Computed values

| Compound | System | Functional | Remark | Result |
|---|---|---|---|---|
| aqueous cleavage of the Si-O bond of Si(CH3)3-OSi(OH)3 (a cluster model of a silylated oxide or low-k film) by F⁻ | 3 extra explicit H2O, [etchant] = 1 M, associative pathway | ωB97M-V/SMD//B3LYP-D4 | this method missed its lab check | electronic energy of the reactant complex relative to the isolated reactants -67.3 kJ/mol; electronic energy of transition state 1 (silicon–fluorine bond formation) referenced to the infinitely separated reactants 1.7 kJ/mol; ΔE_elec of the intermediate (adduct) vs. separated reactants -4.1 kJ/mol; E_el(TS2, Si–O cleavage) − E_el(separated reactants) -0.3 kJ/mol; electronic energy ΔE of the product complex referenced to the free reactants -18.4 kJ/mol |
| aq. HO2⁻ oxidation of SiF3-Si(SiH3)3 (Si-Si bond, Si cluster model) | stepwise oxidative pathway, 1 M etchant, 3 added explicit waters | ωB97M-V/SMD//B3LYP-D4 | this method missed its lab check | electronic energy of the reactant complex relative to the isolated reactants -37.0 kJ/mol; ΔE_elec of the intermediate (adduct) vs. separated reactants -128.1 kJ/mol; electronic energy of the second transition state relative to the separated reactants (2 Si-O bonds form, Si-Si breaks, O-O breaks and 2 H transfers) -82.7 kJ/mol; electronic energy ΔE of the product complex referenced to the free reactants -649.1 kJ/mol |
| Ge-Si scission by HF with HOAc (aqueous, SiGe modeled as the cluster Ge(SiH3)(OH)2-SiH3) | 3 more waters included explicitly, 1 mol dm⁻³ etchant with its components already associated, proceeds associatively | ωB97M-V/SMD//B3LYP-D4 | this method missed its lab check | electronic energy of the reactant complex relative to the isolated reactants -41.1 kJ/mol; electronic energy of the first saddle point (Ge–F bond making with 2 H transfers) relative to the separated-reactant asymptote 8.0 kJ/mol; ΔE_elec of the intermediate (adduct) vs. separated reactants -19.0 kJ/mol; relative electronic energy of transition state 2 (Ge-Si scission and H transfer, separated reactants as zero) 85.1 kJ/mol; electronic energy ΔE of the product complex referenced to the free reactants -75.2 kJ/mol |
| Si–O bond cleavage in SiH(OSiH3)2–OSiH3 (HSQ cluster model) by OH⁻ in aqueous solution | 3 extra explicit H2O, [etchant] = 1 M, associative pathway | ωB97M-V/SMD//B3LYP-D4 | this method missed its lab check | electronic energy of the reactant complex relative to the isolated reactants -30.8 kJ/mol; ΔE_elec of TS1 (Si–O formation, H transfer) vs. separated reactants -24.0 kJ/mol; ΔE_elec of the intermediate (adduct) vs. separated reactants -82.7 kJ/mol; E_el(TS2, Si–O cleavage) − E_el(separated reactants) -54.4 kJ/mol; electronic energy ΔE of the product complex referenced to the free reactants -81.1 kJ/mol |